Within HISS, Be substituting for Co in L10 CoPt (space group P4/mmm) (1 in 16) (remark: doubtful: the cells may be in different spin or electronic states, so their differences needn't come from the stated change) is found to have a D(E) averaged from about 0.4 eV below to about 0.4 eV above EF of 0.301 states/eV per atom, a spin polarisation in the vicinity of the Fermi level of -32.86 % and a net spin magnetic moment per cell of 38.45 μB.